Calculated properties

With TM, we obtain for spinel nickel orthogermanate a maximum local spin moment of 1.623 Bohr magnetons. As measured, it has an ordered moment of 2.2 μB (spinel, for Ni, neutron diffraction).
With PBEsol+U+SOC, we obtain for PuCl3 [P63/m] a maximum local spin moment of 4.693 Bohr magnetons and a largest orbital moment magnitude on any atom of 3.649 Bohr magnetons.
Calculations on TaHf$_3$VS$_{10}$ [P3m1, no. 156] with HSE06+D3(BJ) yield a maximum local spin moment of 1.194 Bohr magnetons.
With DFT-r2SCAN, we obtain for the (110) surface plane of AlNiS$_2$ [I$\bar{4}$2d, no. 122] (3.7 Å thick film) a maximum local spin moment of 0.861 Bohr magnetons.